beta-brass (CuZn) [Pm-3m], (110) surface, 14.7 Å film | revPBE+D3(BJ) (remark: doubtful: it includes the strain energy of another functional's geometry) | surface energy 2.2 J m⁻²
PtCo2Si6 [#71], (001) surface, slab thickness = 11.5 Å | DFT-PBE | surface energy 1.7 J m⁻²
Sc2Nb2AuAg [#8] | PET-OMat-S (machine-learned potential) | E_f -0.1 eV atom⁻¹
HfTiCSi [#31], (100) surface, slab thickness = 7.6 Å | SevenNet-0 (machine-learned potential) | surface energy 1.9 J m⁻²
TaC, (110) film, about 8 Å thick, with Ti for the outermost Ta | DFT-PBEsol | E_vac − E_F 3.7 eV
Ta4N5 [#87], (001) surface, slab thickness = 6.4 Å | DFT-PBE (remark: doubtful: it includes the strain energy of another functional's geometry) | surface energy 1.5 J m⁻²
LiAuSn2 [#164] | PET-OMAD-S (machine-learned potential) | elastic stiffness coefficient c11 45.80 GPa | elastic stiffness coefficient c12 46.08 GPa | elastic stiffness coefficient c13 15.40 GPa | elastic stiffness coefficient c33 51.06 GPa | elastic stiffness coefficient c44 21.28 GPa
ordered Sc0.5In0.5N [#123] | PET-MAD-S 1.6 (machine-learned potential) | cell volume per atom 12 Å3/atom
PbSnSSe [#160], (11-20) surface, slab thickness = 8.5 Å | DFT-PBE | conduction band minimum below the vacuum level 3.5 eV
GaS, nanosheet | HSE03 | calculated largest energy gap near the Fermi level 3.096 eV | calculated occupied-unoccupied gap 3.096 eV
Fe6CoPdNi2 [#99], Ga replacing Fe (Ga(Fe)) (site 6 of 6), 8.33% Ga doping | DFT-r2SCAN | electronic density of states near the Fermi level (within about 0.4 eV) 0.639 states/eV per atom | spin polarisation near the Fermi level -57.13 % | M_tot per cell 38.91 μB | maximum local spin moment 3.128 μB
ordered In0.5Al0.5P0.25As0.75 [#8] | PET-MAD-S 1.6+D3(BJ) (machine-learned potential) | E_f -0.5 eV atom⁻¹
Mg2AgAu [#225] | PW91 | electronic density of states near the Fermi level (within about 0.4 eV) 0.283 states/eV per atom | mixing energy relative to MgAg and MgAu in the Pm-3m structure -17.83 meV/atom
Mn3Ir [P63/mmc], (10-10) surface, 4.5 Å film | SevenNet-l3i5 (machine-learned potential) | surface energy 2.2 J m⁻²
2H-AuAlO2 [#194], neutral O monovacancy (V(O)), supercell of 32 atoms | DFT-PBEsol | mean outward displacement of first-shell atoms from the defect site -0.230 Å | greatest distance moved by any host atom 0.938 Å
RhPt [R-3m], Ni substituting for Pt, 12.5% Ni | DFT-PBEsol (remark: doubtful) | M_tot per cell 1.258 μB | maximum local spin moment 0.591 μB
InBNSb [#156], (11-20) surface, slab thickness = 3.6 Å | DFT-r2SCAN | conduction band minimum below the vacuum level 3.6 eV
ordered Ta0.5Nb0.5C [#123], (110) surface, slab thickness = 4.4 Å | DFT-PBE (remark: doubtful: it includes the strain energy of another functional's geometry) | surface energy 1.6 J m⁻²
Mg5ZnO6 [#12], Cu replacing Mg (Cu(Mg)) (site 2 of 3), 10% Cu doping | DFT-r2SCAN | lattice parameter along the a axis 15.43 Å | length of lattice vector b 2.990 Å | c-axis lattice parameter 5.143 Å | average distance from the dopant site to its 6 nearest neighbors 2.124 Å | volume change per atom 0.334 %
HfZrCN [#31], (100) surface, slab thickness = 8.1 Å | r2SCAN+D3(BJ) | electronic density of states near the Fermi level (within about 0.2 eV) 0.434 states/eV per atom
CoCu2 [I4/mmm], (001) surface, 16.5 Å film | DFT-PBEsol | calculated E_g 0.0 eV
Li2MnF4 [Cmmm], neutral Mn-on-Li antisite, 28-atom cell | DFT-PBEsol | mean outward displacement of first-shell atoms from the defect site 0.075 Å | greatest distance moved by any host atom 0.297 Å
Al6PSb4As [#6] | DFT-r2SCAN | direction-averaged hole mass m_h (harmonic mean) 0.230 m₀ | mixing energy relative to Al6PAs5 and Al6PSb5 in the Pm structure 18.30 meV/atom
Ba3SrTaNbO9 [P3m1] | HSE06@PBE | calculated E_g 5.0 eV